Calculations on SiH2(NHtBu)2 adsorbed on Si(110), with one H on each top Si atom (not dissociated, surface concentration 0.60E14 cm-2) with r²SCAN+rVV10 yield a surface preparation energy (distortion to the adsorption geometry) of 0.01 eV, an E_def(adsorbate) of 0.01 eV, an interaction energy of adsorbate and substrate frozen in their adsorbed geometries of -0.51 eV and an E_c^nl contribution to E_ads of -0.39 eV.
Calculations on amorphous HfO2 with 6.7 F per nm², with adsorbed MoCl5 (not dissociated, surface concentration 0.84E14 cm-2) with r²SCAN+rVV10 (remark: partly dissociated, with a bond stretched by over 18%; one small patch, and a learned potential made the glass; the surface is metastable, as it has a lower form; a bond of the surface opens) yield a surface preparation energy (distortion to the adsorption geometry) of 7.11 eV, an E_def(adsorbate) of 2.22 eV, an interaction energy of adsorbate and substrate frozen in their adsorbed geometries of -11.18 eV, an E_c^nl contribution to E_ads of -0.61 eV, a ΔZPE_ads of 0.04 eV and a highest harmonic wavenumber of the adsorbate of 907 1/cm.
With r²SCAN+rVV10, we obtain for NO adsorbed on GaN(0001), with OH on three in four of the top Ga atoms and H2O on the rest (coverage 0.95 per nm², intact) (remark: the slab has an unscreened polarization field; the surface is metastable, as it has a lower form) a surface preparation energy (distortion to the adsorption geometry) of 0.01 eV, an E_def(adsorbate) of 0.00 eV, an interaction energy of adsorbate and substrate frozen in their adsorbed geometries of -0.23 eV, an E_c^nl contribution to E_ads of -0.09 eV, a ΔZPE_ads of 0.03 eV and a highest harmonic wavenumber of the adsorbate of 1934 1/cm.
Calculations on BF3 adsorbed on a free monolayer of WS2 (coverage 0.72 per nm², intact) with r²SCAN+rVV10 yield a surface preparation energy (distortion to the adsorption geometry) of 0.00 eV, an E_def(adsorbate) of 0.01 eV, an interaction energy of adsorbate and substrate frozen in their adsorbed geometries of -0.27 eV, an E_c^nl contribution to E_ads of -0.15 eV, a ΔZPE_ads of 0.01 eV and a highest harmonic wavenumber of the adsorbate of 1438 1/cm.
With r²SCAN+rVV10, we obtain for HCOOH adsorbed on fluorinated bixbyite In2O3(111), with 3.4 bridging F per nm² (coverage 0.56 per nm², intact) (remark: at best metastable, as a reacted form is lower in r2SCAN+rVV10; a bond of the surface opens) a surface preparation energy (distortion to the adsorption geometry) of 0.34 eV, an E_def(adsorbate) of 0.24 eV, an interaction energy of adsorbate and substrate frozen in their adsorbed geometries of -1.94 eV, an E_c^nl contribution to E_ads of -0.19 eV, a ΔZPE_ads of 0.04 eV and a highest harmonic wavenumber of the adsorbate of 3066 1/cm.
With r²SCAN+rVV10, we obtain for Si2Cl6 adsorbed at the bare (10-10) facet of AlN (not dissociated, surface concentration 1.08E14 cm-2) (remark: at best metastable, as a reacted form is lower in r2SCAN+rVV10) a surface preparation energy (distortion to the adsorption geometry) of 0.08 eV, an E_def(adsorbate) of 0.35 eV, an interaction energy of adsorbate and substrate frozen in their adsorbed geometries of -1.51 eV and an E_c^nl contribution to E_ads of -0.58 eV.
Calculations on octafluorocyclobutane adsorbed on α-cristobalite SiO2(101) with 4.9 F per nm² (not dissociated, surface concentration 0.61E14 cm-2) with r²SCAN+rVV10 yield a surface preparation energy (distortion to the adsorption geometry) of 0.00 eV, an E_def(adsorbate) of 0.01 eV, an interaction energy of adsorbate and substrate frozen in their adsorbed geometries of -0.42 eV and an E_c^nl contribution to E_ads of -0.28 eV.
Calculations on CHF3 adsorbed on the clean Ni(111) surface (not dissociated, surface concentration 1.20E14 cm-2) with r²SCAN+rVV10 yield a surface preparation energy (distortion to the adsorption geometry) of 0.00 eV, an E_def(adsorbate) of 0.00 eV, an interaction energy of adsorbate and substrate frozen in their adsorbed geometries of -0.26 eV, an E_c^nl contribution to E_ads of -0.18 eV, a ΔZPE_ads of 0.01 eV and a highest harmonic wavenumber of the adsorbate of 3063 1/cm.
Calculations on EtSH adsorbed on β-Si3N4(10-10) with 4.5 NH2 and 4.5 NH per nm² (not dissociated, surface concentration 0.76E14 cm-2) with r²SCAN+rVV10 yield a surface preparation energy (distortion to the adsorption geometry) of 0.07 eV, an E_def(adsorbate) of 0.01 eV, an interaction energy of adsorbate and substrate frozen in their adsorbed geometries of -0.67 eV and an E_c^nl contribution to E_ads of -0.32 eV.
With r²SCAN+rVV10, we obtain for HfI4/m-ZrO2(-111) (clean surface) (not dissociated, surface concentration 0.75E14 cm-2) a surface preparation energy (distortion to the adsorption geometry) of 2.73 eV, an E_def(adsorbate) of 2.69 eV, an interaction energy of adsorbate and substrate frozen in their adsorbed geometries of -9.25 eV, an E_c^nl contribution to E_ads of -0.88 eV, a ΔZPE_ads of 0.02 eV and a highest harmonic wavenumber of the adsorbate of 190 1/cm.
With r²SCAN+rVV10, we obtain for SiHCl3 adsorbed on bare wurtzite ZnO(10-10) (coverage 0.75 per nm², intact) (remark: at best metastable, as a reacted form is lower in r2SCAN+rVV10) a surface preparation energy (distortion to the adsorption geometry) of 1.41 eV, an E_def(adsorbate) of 3.08 eV, an interaction energy of adsorbate and substrate frozen in their adsorbed geometries of -6.50 eV, an E_c^nl contribution to E_ads of -0.39 eV, a ΔZPE_ads of 0.02 eV and a highest harmonic wavenumber of the adsorbate of 1570 1/cm.